At the r2SCAN+rVV10 level, the band of the O-H stretch of weakly hydrogen-bonded OH bonded to Si (the lower in wavenumber of 2 such; one mode per cell) at the reacting site before the step O-HfBr3* + NH3 → O-HfBr2(NH2)* + HBr (earlier: HfBr4 binds at O-H and loses Br as HBr) on α-cristobalite SiO2(101) with a single-silanol density of 4.9 nm⁻² (1.6 nm² surface cell) (remark: such values missed their lab check in r2SCAN+rVV10) shows a harmonic vibrational wavenumber ν̃ of 3627 cm-1 and a harmonic vibrational frequency upon H-to-D isotopic substitution of 2642 cm-1.